tetragonal zirconium platinum silicide (Zr2PtSi2) [P4/mbm, tetragonal], (100)-oriented surface, 12.7 Å film
functional: HISS+SOC
work function: 3.5 eV